Simulation summary

Task: estimate the DFT-PBEsol result for WRu<sub>2</sub>Ge (P4/mmm, no. 123).
Answer: bulk modulus 287 GPa

Q: What does r2SCAN+SOC give for PtAg<sub>3</sub> (C2/m, no. 12)?
A: The V/N is 16.6 A^3/atom.

Q: What does DFT-PBEsol give for CrAg<sub>3</sub>Te<sub>4</sub> (P-43m, no. 215)?
A: The near-Fermi-level density of states (DOS, window half-width ≈ 0.2 eV) is 0.448 states/eV per atom, the degree of spin polarisation around E<sub>F</sub> is 58.49 %, the Hill-averaged shear modulus G<sub>H</sub> is 5.59 GPa, the isotropic Young's modulus in the Voigt–Reuss–Hill (VRH) scheme is 15.29 GPa, the elastic constant C<sub>11</sub> is 30.19 GPa and the elastic constant C<sub>12</sub> is 13.95 GPa.

Q: What does HSEsol give for K<sub>2</sub>ScSbTe<sub>3</sub>S (Pm, no. 6) ([001] axis strained uniaxially by -2.4%)?
A: The theoretical smallest direct gap is 1.987 eV.

Q: What does DFT-r2SCAN give for MgLa2TiO6 (C2/m) (+2.4% uniaxial strain along [001])?
A: The d<sub>max</sub> from Ti to its first coordination shell is 1.966 angstrom and the mean transverse normal strain is -0.649 %.

Q: What does DFT-PBEsol give for NiAs-type ScTe (P6<sub>3</sub>/mmc, no. 194) ([1-100] axis strained uniaxially by -2%)?
A: The lowest zone-centre optic mode frequency (negative when imaginary) is 119.8 1/cm.

Task: estimate the rev-vdW-DF2 result for InAl4P5 (R3m).
Answer: hole effective mass (harmonic mean over directions) 0.362 m_0

Q: What does DFT-HSE06 give for Ta3VC4 (Pm-3m)?
A: The theoretical energy gap is 0.00 eV.

Q: What does r2SCAN+D3(BJ)-ATM give for KRbH<sub>2</sub>I<sub>4</sub> (I422, no. 97)?
A: The V/N is 35.4 A^3/atom.

Q: What does PBEsol+DMFT give for MgTi2Ir (Fm-3m)?
A: The max. long-lived d moment (PM state) is 0.252 μ_B, the highest instantaneous on-site magnetic moment of the d electrons is 1.686 μ_B and the ratio of the quasiparticle effective mass to the band mass is 1.252.

Q: What does r2SCAN+SOC give for NaCu2VSe4 (P-42m) (remark: doubtful)?
A: The hole effective mass (harmonic mean over directions) is 0.695 m_0.

Task: estimate the PET-MAD-S 1.6 (machine-learned potential) result for ZrIrP (P-62m).
Answer: V/N 15.5 A^3/atom